Computed values

| formula | system | theory | remark | result |
|---|---|---|---|---|
| bare Ru(0001) | AlCl3 adsorbed on a full inhibitor layer of aniline (bound by aniline → C6H6N* + ½ H2; 1.9 per nm²), 1.57 nm² cell | transition-state theory on rev-vdW-DF2//r2SCAN+rVV10 | not checked against measurements; with estimated vibrations | Arrhenius activation energy of molecular desorption (250 °C) 2.42 eV; log10 of the rate constant of molecular desorption in s⁻¹ (150 °C) -11.7; log10 of the rate constant of molecular desorption in s⁻¹ (250 °C) -6.2; log10 of the rate constant of molecular desorption in s⁻¹ (350 °C) -2.5 |
| a-SiO2 (4.1 OH/nm²) | RuO4 adsorbed on a full inhibitor layer of trimethoxy(propyl)silane (bound by Si(nPr)(OMe)3 + H* → SiC5H13O2* + CH4O; 2.8 per nm²), less one molecule per cell,, supercell area of 1.45 nm² | transition-state theory on optB88-vdW//r2SCAN+rVV10 | not checked against measurements; one patch of a glass that a learned potential made; the slab has a lower form; with estimated vibrations | Arrhenius activation energy of molecular desorption (250 °C) 0.66 eV; log10 of the rate constant of molecular desorption in s⁻¹ (150 °C) 7.5; log10 of the rate constant of molecular desorption in s⁻¹ (250 °C) 9.1; log10 of the rate constant of molecular desorption in s⁻¹ (350 °C) 10.1 |
| bare W(110) slab | (cyclopentadienyl)trimethoxohafnium adsorbed on a full inhibitor layer of (dimethylamino)trimethylsilane (bound by SiMe3(NMe2) → SiC5H14N* + ½ H2; 2.0 per nm²), less one molecule per cell,, supercell area of 1.48 nm² | transition-state theory on r2SCAN+rVV10 | not checked against measurements; with estimated vibrations | Arrhenius activation energy of molecular desorption (250 °C) 3.38 eV; log10 of the prefactor of molecular desorption in s⁻¹ (250 °C) 24.4; log10 of the rate constant of molecular desorption in s⁻¹ (150 °C) -15.9; log10 of the rate constant of molecular desorption in s⁻¹ (250 °C) -8.2; log10 of the rate constant of molecular desorption in s⁻¹ (350 °C) -3.0 |
| a-HfO2 (6.7 OH/nm²) | tetrakis(dimethylamido)hafnium adsorbed on a full inhibitor layer of hexamethyldisilazane (bound by SiMe3(NHSiMe3) + H* → SiC3H9* + SiC3H11N; 2.5 per nm²), less one molecule per cell,, supercell area of 1.19 nm² | transition-state theory on ωB97M-V//r2SCAN+rVV10 | not checked against measurements; one patch of a glass that a learned potential made; with estimated vibrations | Arrhenius activation energy of molecular desorption (250 °C) 1.02 eV; log10 of the rate constant of molecular desorption in s⁻¹ (150 °C) 6.9; log10 of the rate constant of molecular desorption in s⁻¹ (250 °C) 9.2; log10 of the rate constant of molecular desorption in s⁻¹ (350 °C) 10.8 |
| amorphous Si3N4 surface with 4.3 NH2 nm⁻² and 4.3 NH nm⁻² | bis(cyclopentadienyl)ruthenium adsorbed on a full inhibitor layer of butanal (bound by butanal → C4H8O*; 0.9 per nm²), supercell area of 1.16 nm² | transition-state theory on optB88-vdW//r2SCAN+rVV10 | not checked against measurements; one patch of a glass that a learned potential made; the slab has a lower form; with estimated vibrations | Arrhenius activation energy of molecular desorption (250 °C) 0.95 eV; log10 of the rate constant of molecular desorption in s⁻¹ (150 °C) 4.9; log10 of the rate constant of molecular desorption in s⁻¹ (250 °C) 7.1; log10 of the rate constant of molecular desorption in s⁻¹ (350 °C) 8.6 |
| a-Al2O3 (7.2 OH/nm²) | MoO2Cl2 adsorbed on a full inhibitor layer of 1,2,4-triazole (bound by triazole + OH* → C2H2N3* + H2O; 2.7 per nm²), supercell area of 1.11 nm² | transition-state theory on rev-vdW-DF2//r2SCAN+rVV10 | not checked against measurements; one patch of a glass that a learned potential made; the slab has a lower form; with estimated vibrations | Arrhenius activation energy of molecular desorption (400 °C) 1.00 eV; log10 of the rate constant of molecular desorption in s⁻¹ (250 °C) 7.6; log10 of the rate constant of molecular desorption in s⁻¹ (400 °C) 9.8; log10 of the rate constant of molecular desorption in s⁻¹ (550 °C) 11.2 |
| a-Si2N2O with mixed termination (1.7 NH2 + 3.4 OH + 3.4 NH per nm²) | Si3H8 adsorbed, supercell area of 1.18 nm² | transition-state theory on optB88-vdW//r2SCAN+rVV10 | not checked against measurements; one patch of a glass that a learned potential made; the slab has a lower form | Arrhenius activation energy of molecular desorption (250 °C) 0.60 eV; log10 of the rate constant of molecular desorption in s⁻¹ (150 °C) 10.0; log10 of the rate constant of molecular desorption in s⁻¹ (250 °C) 11.4; log10 of the rate constant of molecular desorption in s⁻¹ (350 °C) 12.3; log10 of the rate constant of molecular desorption in s⁻¹ (450 °C) 13.0 |